| Formula | Case | Theory | Remark | Transition-state energy relative to that on the clean surface, both referenced to the gas phase [eV] |
|---|---|---|---|---|
| reaction Ru(PhEt)(chd)* + O* → Ru(cyclo[CH2CHCHCHCHCH])(PhEt)* + OH* on Ru(10-15) precovered with 5.9 O per nm² | 1.69 nm² cell, PhEt: ethylbenzene, chd: 1,3-cyclohexadiene | RPBE//rev-vdW-DF2 | the barrier may be far too high, as the path may not begin at the reactant's lowest pose; the layer rearranges into a higher form than its reference, and a lower one may exist; the search may have missed a lower arrangement of the layer; a lower path, on which other bonds change too, may exist; the clean surface was searched harder than the layer; only an estimate, as no saddle converged; the clean surface's cell may differ in width | 2.96 |
| the reaction H2* → 2 H* on Ir(111) precovered with 5.8 N per nm² | 1.03 nm² cell | rev-vdW-DF2 | this method missed its lab check on clean surfaces' barriers; the saddle is mainly another motion than the bond's breaking; the clean surface's value is doubtful | -0.06 |
| Si2Cl6* → SiCl2SiCl3* + Cl* on the Si-terminated tetragonal MoSi2(112) surface with 1.8 C6H6/nm² preadsorbed | 1.65 nm² cell | rev-vdW-DF2 | this method missed its lab check on clean surfaces' barriers; the clean surface's cell may differ in width; the clean surface's value is doubtful; it binds differently on the clean surface | 0.16 |
| the reaction Si2Cl6* → 2 SiCl3* on Si-terminated PtSi(011) (axes b < a < c) precovered with 17.7 Pt per nm² | 1.58 nm² cell | r2SCAN+rVV10//rev-vdW-DF2 | the same calculation in rev-vdW-DF2 missed its lab check on clean surfaces' barriers; a lower path, on which other bonds change too, may exist; only an estimate, as no saddle converged; it binds differently on the clean surface; the clean surface's value is doubtful | -0.22 |
| loss of O from CH3C(C)O* giving CH3CC* + O* on Si-terminated MnP-type RhSi(011), axes b < a < c, pre-dosed with 15.2 Si per nm² | 1.58 nm² cell | rev-vdW-DF2 | this method missed its lab check on clean surfaces' barriers; the barrier may be too high, as the path starts above the reactants' lowest state; the surface itself rearranges; the clean surface was searched harder than the layer | -0.67 |
| reaction Rh(C2H4)2(acac)* → Rh(CH3C(O)CHC(CH2)O)(C2H4)2* + H* on Rh(111) precovered with 10.2 Si per nm² | 1.57 nm² cell, acac: acetylacetonate | RPBE//rev-vdW-DF2 | the surface itself rearranges; the clean surface's value is doubtful; it binds differently on the clean surface | -1.33 |
| the reaction HCOOH* → HCO* + OH* on Mo(110) precovered with 2.3 (EtCp) per nm² | 1.75 nm² cell | optB88-vdW//rev-vdW-DF2 | the same calculation in rev-vdW-DF2 missed its lab check on clean surfaces' barriers; the clean surface's cell may differ in width | 0.36 |
| Al(CH3)2Cl* → Al(CH3)Cl* + CH3* on F-precovered, Al-terminated Al3Ta(110) (15.1 F/nm²) | 1.4 nm² cell | RPBE//rev-vdW-DF2 | the layer has a lower arrangement that the search missed; the saddle has no imaginary mode on a rigid slab; the surface itself rearranges; counts from the reactant's rearranged layer; the search may have missed a lower arrangement of the layer; may include a further rebuilding of the surface; it binds differently on the clean surface; the clean surface's value is doubtful | 1.56 |
| cleavage of adsorbed Al(CH3)2Cl to adsorbed Al(CH3)2 plus adsorbed Cl on Al/Ni-terminated NiAl(110) precovered to 2.4 dmap per nm² | 1.64 nm² cell, dmap: 1-dimethylamino-2-propoxide | r2SCAN+rVV10//rev-vdW-DF2 | the same calculation in rev-vdW-DF2 missed its lab check on clean surfaces' barriers; the layer has a lower arrangement that the search missed; the clean surface's cell may differ in width | 0.62 |
| fragmentation of surface-bound CH2C(CH2)N into surface-bound CH2CN and CH2 on silicon-terminated NiSi2(111) with 15.6 predeposited silicon atoms per square nanometer | 1.15 nm² cell | optB88-vdW//rev-vdW-DF2 | the same calculation in rev-vdW-DF2 missed its lab check on clean surfaces' barriers; the surface itself rearranges; the barrier may be too low, as DFT didn't follow the whole path | 0.04 |
| SiH3N(CH3)2(ads) → SiH2N(CH3)2(ads) + H(ads) on acac-precovered (2.6 nm⁻²) Co/Si-terminated CoSi(100) | 1.56 nm² cell, acac: acetylacetonate | RPBE//rev-vdW-DF2 | it binds differently on the clean surface; the clean surface's cell may differ in width | 1.83 |
| adsorbed NbCl5 reacting with adsorbed Si to give adsorbed NbCl4 plus adsorbed SiCl on the Si-terminated (10-12) surface of NbSi2 precovered with 13.7 Si per nm² | 1.53 nm² cell | r2SCAN+rVV10//rev-vdW-DF2 | the same calculation in rev-vdW-DF2 missed its lab check on clean surfaces' barriers; the layer has a lower arrangement that the search missed; the clean surface was searched harder than the layer | 0.97 |
| reaction H2* → 2 H* on Al/Ir-terminated IrAl(110) precovered with 3.9 Al per nm² | 1.02 nm² cell | rev-vdW-DF2 | this method missed its lab check on clean surfaces' barriers; the clean surface's value is doubtful; it binds differently on the clean surface | 1.03 |
| reaction Ni(tmeda)Cl2* + H* → Ni(tmeda)Cl* + HCl* on Ni/Si-terminated NiSi(111) precovered with 2.6 H per nm² | 1.54 nm² cell, tmeda: tetramethylethylenediamine | r2SCAN+rVV10//rev-vdW-DF2 | the same calculation in rev-vdW-DF2 missed its lab check on clean surfaces' barriers; it binds differently on the clean surface; the clean surface's cell may differ in width; the clean surface's value is doubtful | 0.84 |
| reaction Si3H8* → SiH3SiH2* + SiH3* on Si-terminated C54-TiSi2(111) precovered with 3.9 (Cp) per nm² | 1.82 nm² cell | optB88-vdW//rev-vdW-DF2 | the same calculation in rev-vdW-DF2 missed its lab check on clean surfaces' barriers; the layer has a lower arrangement that the search missed; the saddle has no imaginary mode on a rigid slab; the layer rearranges into a higher form than its reference, and a lower one may exist; DFT didn't follow the whole path; it binds differently on the clean surface; the clean surface's cell may differ in width | 2.20 |
| the reaction MoOCl4* → MoCl4* + O* on Si-terminated Mo3Si(110) precovered with 5.2 I per nm² | 1.35 nm² cell | rev-vdW-DF2 | this method missed its lab check on clean surfaces' barriers; the layer rearranges into a higher form than its reference, and a lower one may exist; it binds differently on the clean surface | 2.00 |
| the reaction Si3H8* + Cl* → SiH3SiH2SiH2* + HCl* on Ni-terminated δ-Ni2Si(100) (axes b < a < c) precovered with 5.7 Cl per nm² | 1.05 nm² cell | rev-vdW-DF2 | this method missed its lab check on clean surfaces' barriers; the barrier may be too high, as the path starts above the reactants' lowest state; the layer rearranges into a higher form than its reference, and a lower one may exist; close to its periodic image, so may depend on the cell's size; the clean surface's value is doubtful | 2.59 |
| C2H2* dissociating into CHC* and H* on Ru/Si-terminated RuSi (CsCl type) (110) precovered with 9.3 SiCl per square nanometre | 0.97 nm² cell | RPBE//rev-vdW-DF2 | the layer has a lower arrangement that the search missed; the surface itself rearranges; the layer rearranges into a lower form than its reference; the top lies below the separated reactants or products | 0.67 |
| reaction Ru(C6H6)(chd)* → Ru(cyclo[CCHCHCHCHCH])(chd)* + H* on Al-terminated RuAl(100) precovered with 16.1 H per nm² | 1.61 nm² cell, chd: 1,3-cyclohexadiene | rev-vdW-DF2 | this method missed its lab check on clean surfaces' barriers; the barrier may be too high, as the path starts above the reactants' lowest state; it binds differently on the clean surface | -0.25 |
| reaction AlH3(N(CH3)3)* → AlH3* + N(CH3)3* on Al/Sc-terminated Al3Sc(111) precovered with 2.5 Me-amd per nm² | 2.03 nm² cell, Me-amd: N,N'-dimethylacetamidinate | rev-vdW-DF2 | this method missed its lab check on clean surfaces' barriers; the layer rearranges into a higher form than its reference, and a lower one may exist; only an estimate, as no saddle converged; the clean surface's cell may differ in width | 0.29 |
| hydrogen transfer to the surface (SiH3CH3* → SiH2CH3* + H*) on Si-terminated TaSi2(10-12) with an initial Si adatom density of 11.8 nm⁻² | 1.53 nm² cell | optB88-vdW//rev-vdW-DF2 | the same calculation in rev-vdW-DF2 missed its lab check on clean surfaces' barriers; it binds differently on the clean surface | 0.77 |